At the LC-ωPBE-D3(BJ)/SMD//B3LYP-D4 level, the wet-etch step in which HBr in water breaks the Ga-Sb bond of the GaSb cluster model Ga(OH)2(H2O)-SbH2 (3 additional explicit water molecules, 1 M preassociated etchant, incoming ligand binds to the metal first) (remark: this method missed its lab check; the metal has fewer neighbors than in many solids, so may react far more easily than its film; the metal may hold too few waters; ωB97M-V's barriers on metals are below measured ones) shows a Gibbs energy barrier at 25 °C (largest rise from the reactants or any minimum reached first) of 93.4 kJ/mol and a log10 of the Eyring rate per bond in s⁻¹ (25 °C, 1 mol/L of preassociated etchant) of -3.6. According to rev-vdW-DF2//r2SCAN+rVV10, the reaction Al* + 3 F* + 2 iPrOH(g) → Al vacancy + AlF(OiPr)2(g) + 2 HF(g) at a top Al atom (originally bonded to 3 F and 3 O) on fluorinated α-Al2O3(0001), with 10.2 F per nm² (in a rebuilt form of the surface, 1.37 nm² cell) (remark: r2SCAN+rVV10 missed its lab check on which materials etch; the surface has many rebuilt forms, and lower ones may exist) has an overall reaction energy per atom removed of 5.00 eV. According to ωB97X-D3(BJ), gaseous SbH(iPr)2⁻ (doublet, anion of: hydridodiisopropylantimony) (remark: the ion is at best metastable) has a Hirshfeld charge on the Sb atom of -0.12 e, a Hirshfeld charge on the lone H on the central Sb of -0.11 e, a Hirshfeld charge on each isopropyl ligand of -0.38 e, a Hirshfeld spin population on the Sb atom of 0.51, a Hirshfeld spin population on the lone H on the central Sb of 0.03 and a Hirshfeld spin population on each isopropyl ligand of 0.23. At the DFT-r2SCAN level, an O atom (bonded to 3 Ga; 3.43 Å from the defect) at interstitial H (charge -1; as a hydroxyl; nearest metals Ga at 2.4 Å, Ga at 2.4 Å, Ga at 2.9 Å, Ga at 3.3 Å and Ga at 3.4 Å) in amorphous Ga2O3 (remark: not checked against measurements; a learned potential made the glass; metals trap two of the electrons; includes a lasting rearrangement of the glass; without the cell's charged background, about 0.2 eV higher per unit of positive charge; with the core hole its sign may differ) shows an initial-state O 1s binding-energy shift (relative to its element's mean in the defect-free film) of 0.30 eV and an initial-state O 1s binding-energy shift (relative to the same atom without the defect) of 0.09 eV. At the RPBE-D3(0) on r2SCAN+rVV10 geometries level, one N atom on suspended graphene containing a double vacancy with its 4 rim C atoms replaced by O (remark: r2SCAN+rVV10 missed the one such barrier measured; bonds of the sheet break open; partly strain, at r2SCAN+rVV10's lattice constant) shows a barrier to pass through the sheet from where it lands of 1.70 eV, an energy relative to the free atom (at the transition state for passing through) of -0.69 eV, an energy relative to ½ N2 (at the transition state for passing through) of 4.34 eV and an energy relative to an adatom on the pristine sheet (at the transition state for passing through) of -0.03 eV. According to rev-vdW-DF2, F penetration into Ir(111) (the most weakly bound atom of an adsorbed layer of 5.2 F atoms/nm² (3 per cell), with the others left on the surface, from its most stable site on the surface to that 2.15 to 4.3 Å deep) (remark: not checked against measurements; metastable, as a structure with another adatom moved lies lower; rough, as the saddle is mainly a motion of other atoms; the saddle leads to a state with a displaced host atom; the saddle leads to a state with another adatom moved) has a zero-point correction to the barrier of 0 eV. At the r2SCAN+rVV10 with HSE06 band edges level, Ge on Se's site in MgZnSe2 [P-4m2] (an ordered alloy) shows a zero phonon line (hole capture at charge -1) of 1.87 eV, a relaxation energy (hole capture at charge -1) of 0.50 eV, a mean phonon energy (hole capture at charge -1) of 25 meV, a lower bound on the Huang Rhys factor (hole capture at charge -1) of 19.8, a classical barrier to nonradiative capture (hole capture at charge -1) of 0.96 eV and an emission width at 300 K (hole capture at charge -1) of 0.39 eV. According to DFT-r2SCAN, Ag at an W site in a-W2N (avg. over sites) (remark: not checked against measurements; a learned potential made the glass; only 1 site gave a value; sites were chosen for an easy hop of the host's atom) has an activation energy of the vacancy hop relative to W's own (barrier difference less binding) of -1.52 eV. At the DFT-r2SCAN level, Si on Hf's site next to Ti on Hf's site in monoclinic HfO2 [P21/c] (in its lowest form at each charge) (remark: not checked against measurements) shows a relaxation volume (charge -1, Fermi level at the valence band top) of 0.6 Å³ and a relaxation volume (charge -1, Fermi level at the conduction band bottom) of -0.3 Å³. According to HISS + one-dimensional multiphonon theory with HSE06 coupling, a vacancy–carbon defect pair (VN–CSi) in β-Si3N4 (at the N site with 3 Si neighbors (average distance 1.73 Å), spin moment 1 μB in the +2 charge state and 0 μB in the +1 charge state) (remark: one charge is never the lowest (negative U); such values missed their lab check badly, and real capture can be far faster) has a direct multiphonon capture cross-section at 300 K (hole capture at charge +1) of 1e-20 cm². According to harmonic transition-state theory on optB88-vdW//rev-vdW-DF2, the reaction Ti(N(CH3)2)2Cl2* → Ti(N(CH3)2)Cl2* + N(CH3)2* on Si-terminated C49-TiSi2(021) (axes a < c < b) (remark: the same calculation in rev-vdW-DF2 missed its lab check on barriers) has a log10 of the forward rate constant in s⁻¹ (200 °C) of 8.8, a log10 of the forward rate constant in s⁻¹ (300 °C) of 9.5, a log10 of the forward rate constant in s⁻¹ (400 °C) of 10.0, a log10 of the backward rate constant in s⁻¹ (300 °C, per site at unit coverages) of 5.5 and a log10 of the reaction probability per collision from the gas (300 °C) of 0.0. At the HSE06 ΔSCF on r2SCAN geometries level, a silicon–silicon defect pair (SiB–SiB) in h-BN [P63/mmc, #194] (at the measured lattice, charge 0, atom: N with 1 B at 1.43 Å and 2 Si at 1.64 to 1.75 Å, 1.6 Å from the defect) (remark: such values missed their lab check) shows a core-level N 1s binding-energy shift (relative to the perfect crystal) of -0.70 eV. At the PBEsol on HSE06 geometries level, a hydrogen–yttrium defect pair (H_{i}–Y_{Al}) in wurtzite AlN (charge 0, spin 1/2, about Cs symmetry, nucleus: H with 2 Al at 2.00 Å, 4 N at 2.04 to 2.28 Å and 1 Y at 2.15 Å, part of the defect and with the most spin) (remark: this charge is never the stable one) shows an isotropic ¹H hyperfine coupling a of 919 MHz, an axial ¹H hyperfine coupling b (A∥ = a + 2b) of 1.80 MHz and a net spin on the atom (in its Voronoi cell) of 0.468 electrons. According to DD-r2SCAN, substitutional silver on the zinc site (AgZn) in zinc-blende ZnS (minimum-energy configuration at every charge state) (remark: not checked against measurements) has an isotropic principal value of the elastic dipole (positive if it expands the crystal) (charge -1, Fermi level at the valence band top) of 3.5 eV. According to HSE06-D3//r2SCAN+rVV10, EtOH adsorbed on α-cristobalite SiO2(101) with 4.9 NH2 per nm² (coverage 0.61 per nm², intact) (remark: not checked against measurements; the surface is metastable, as it has a lower form) has an adsorption energy (negative if bound) of -0.67 eV. At the ωB97M-V/SMD//B3LYP-D4 with no outer waters level, the aqueous conversion of [VO(C6H5O7)(OH)(H2O)]⁻ (distorted octahedral, singlet, ligand bound by 1 alcohol O and 2 carboxyl O, protonated at carboxyl O) to [VO(C6H6O7)(OH)2]⁻ (trigonal bipyramidal, singlet, ligand bound by 1 alcohol O and 1 carboxyl O, protonated at carboxyl O ×2) (balanced by liquid water; ligand, in any protonation state: citrate) (remark: not checked against measurements) shows a standard Gibbs energy change at 25 °C of 3.5 kJ/mol.